First-principles data

crystal	space group	case	theory	result
NaAg3HfTe4	P-43m	+2.4% uniaxial strain along [001]	AK13	me* 1.70 m_e
NiTa₂Cl₁₂	P1̄	-	PBEsol+DMFT	maximum PM-phase persistent d-shell moment 1.867 μB; max. d-shell μ_inst 1.905 μB
CrPd₃As₂	Ibam	-	DFT-HSE06	calculated bandgap 0.00 eV
K₂CaH₄	I4/mmm	-	DFT (LDA)	lowest q = 0 optical phonon frequency ν_opt (minus sign if imaginary) 80.81 1/cm